DFT results

formula, space group, system, theory, remark, "unstable stacking energy, atoms relaxed only perpendicular to the fault plane [mJ/m²]", "generalized stacking fault energy (GSFE) at the end of the slip path, relaxed only normal to the fault plane [mJ/m²]"
InN, P6₃mc, "γ-line for a rigid shift of 1/3[1-100] on the (0001) plane, glide set, 3% compressive strain normal to the slip plane, including the work done against the constant normal stress", PBEsol on r2SCAN geometries, not checked against measurements, 1593, 100